{"compound": "ZrSnS4", "space_group": "Cm", "system": "sheet, 2L", "method": "HSE06+D3", "cleaving energy [J/m^2]": 0.2}